1. MnWO7Se (P-3): HSE06+D3 volume 13 Å³/atom